Formula & Space group & Case & Theory & Remark & Result \\
\hline
perovskite AlTi3C & - & - & mBEEF & - & electronic DOS in a window of about ±0.4 eV centered on the Fermi energy 0.644 states/eV per atom \\
Nb3Ru & Pm-3n & V substituting for Nb, 1 in 24 & r2SCAN+SOC & - & electronic DOS in a window of about ±0.4 eV centered on the Fermi energy 0.710 states/eV per atom \\
PtTa2Se6 & C2/m & - & HSE06 & - & electronic DOS in a window of about ±0.4 eV centered on the Fermi energy 0.120 states/eV per atom \\
Ga5Ba6N & R-3c & neutral O_i, 24 atoms per supercell & rev-vdW-DF2 & doubtful: the average over energy may be far from the value at the Fermi level itself, and can even change the other way & electronic DOS in a window of about ±0.4 eV centered on the Fermi energy 0.383 states/eV per atom \\
GaNiRu2Sc4 & R-3m & - & r2SCAN & - & electronic DOS in a window of about ±0.4 eV centered on the Fermi energy 0.491 states/eV per atom \\
Zr4C3O & Cmmm & neutral C vacancy (site 2 of 2), 32-atom cell & r2SCAN & - & electronic DOS in a window of about ±0.4 eV centered on the Fermi energy 0.264 states/eV per atom \\
Ti2Ta5C7 & R-3m & Sc_Ti, doped with 16.7% scandium & r2SCAN+SOC & - & electronic DOS in a window of about ±0.4 eV centered on the Fermi energy 0.271 states/eV per atom \\
CdHgO2 & Pmmn & - & LDA & - & electronic DOS in a window of about ±0.4 eV centered on the Fermi energy 0.309 states/eV per atom \\
Fe3Ni & Pm-3n & Pt substituting for Ni, 12.5% Pt & PBEsol & - & electronic DOS in a window of about ±0.4 eV centered on the Fermi energy 1.049 states/eV per atom; spin polarisation in the vicinity of the Fermi level -39.55 %; total spin magnetic moment of the cell 65.43 μB; maximum local spin moment 2.494 μB \\
cobalt monosilicide (CoSi) & C2/m & - & r2SCAN+rVV10 & - & electronic DOS in a window of about ±0.4 eV centered on the Fermi energy 0.510 states/eV per atom \\
In3PdRh2Mg3 & P-62m & - & r2SCAN & - & electronic DOS in a window of about ±0.4 eV centered on the Fermi energy 0.419 states/eV per atom \\
Pd5Se2 & P-1 & S_Se, site fraction 1/8 & r2SCAN & - & electronic DOS in a window of about ±0.4 eV centered on the Fermi energy 0.589 states/eV per atom \\
CrMo2TaN2 & P4mm & O_N (next to 4 Cr, 1 Mo and 1 Ta), site fraction 1/8 & r2SCAN+rVV10 & - & electronic DOS in a window of about ±0.4 eV centered on the Fermi energy 0.382 states/eV per atom; spin polarisation in the vicinity of the Fermi level 27.65 %; total spin magnetic moment of the cell 8.488 μB; maximum local spin moment 2.505 μB \\
AlInHf6 & P4/mmm & - & HSE06 & - & electronic DOS in a window of about ±0.4 eV centered on the Fermi energy 0.663 states/eV per atom \\
Ti6O & C2/m & - & HSE06 & - & electronic DOS in a window of about ±0.4 eV centered on the Fermi energy 0.497 states/eV per atom \\
PdNb2Se6 & C2/m & As substituting for Se (site 2 of 3), 1 in 30 & rVV10 & - & electronic DOS in a window of about ±0.4 eV centered on the Fermi energy 0.291 states/eV per atom \\
Nb15Ru & Pm-3m & neutral Nb vacancy (site 2 of 4), 32-atom cell & PBEsol & - & electronic DOS in a window of about ±0.4 eV centered on the Fermi energy 1.094 states/eV per atom \\
Bi2Ru & Pnnm & - & WC & - & electronic DOS in a window of about ±0.4 eV centered on the Fermi energy 0.463 states/eV per atom \\
Pd2Sc3 & R-3 & Lu_Sc (10-fold site), site fraction 1/18 & r2SCAN & - & electronic DOS in a window of about ±0.4 eV centered on the Fermi energy 1.004 states/eV per atom \\
NiHfP & Pnma & - & AM05 & - & electronic DOS in a window of about ±0.4 eV centered on the Fermi energy 0.495 states/eV per atom \\
Ga3In3As2Sb4 & C222 & - & r2SCAN & - & electronic DOS in a window of about ±0.4 eV centered on the Fermi energy 0.373 states/eV per atom \\
AlB2-type TiB2 & P6/mmm & S substituting for B, 1 in 16 & r2SCAN & - & electronic DOS in a window of about ±0.4 eV centered on the Fermi energy 0.264 states/eV per atom \\
GaIn2S4 & P2_1/m & - & BEEF-vdW & - & electronic DOS in a window of about ±0.4 eV centered on the Fermi energy 0.245 states/eV per atom; mixing energy relative to In3S4 and Ga3S4 in the R-3m structure 10.53 meV per atom \\
AgAuPt2Sc4 & R-3m & neutral V_Pt, 32 atoms per supercell & r2SCAN & - & electronic DOS in a window of about ±0.4 eV centered on the Fermi energy 0.691 states/eV per atom \\
Ti2HfSi2 & P4/mbm & neutral V_Ti, 30 atoms per supercell & r2SCAN & - & electronic DOS in a window of about ±0.4 eV centered on the Fermi energy 0.686 states/eV per atom \\
LaAg8Zn4 & I4/mmm & Mg substituting for Ag (12-fold site), 6.25% Mg & HSE06 & - & electronic DOS in a window of about ±0.4 eV centered on the Fermi energy 0.350 states/eV per atom \\
NbS & P3m1 & - & MS-B86bl & - & electronic DOS in a window of about ±0.4 eV centered on the Fermi energy 0.594 states/eV per atom \\
CuNi2Ru & P-6m2 & - & r2SCAN & - & electronic DOS in a window of about ±0.4 eV centered on the Fermi energy 1.132 states/eV per atom \\
CoIrRu2 & P-6m2 & - & HSE06 & doubtful: the cells may be in different spin or electronic states, so their differences needn't come from the stated change & electronic DOS in a window of about ±0.4 eV centered on the Fermi energy 0.671 states/eV per atom; spin polarisation in the vicinity of the Fermi level -4.41 %; maximum local spin moment 2.187 μB \\
RhCr2N & P-6m2 & neutral V_N, 36 atoms per supercell & PBEsol & - & electronic DOS in a window of about ±0.4 eV centered on the Fermi energy 0.944 states/eV per atom \\
InZrSc & P6_3/mmc & Zn_In, site fraction 1/12 & PBEsol & doubtful: the cells may differ in a second way, such as a distortion that only some of them made, so their differences needn't come from the stated change & electronic DOS in a window of about ±0.4 eV centered on the Fermi energy 1.207 states/eV per atom \\
Pt5Ba8 & Amm2 & neutral V_Ba (9-fold site), 26 atoms per supercell & rev-vdW-DF2 & - & electronic DOS in a window of about ±0.4 eV centered on the Fermi energy 0.593 states/eV per atom \\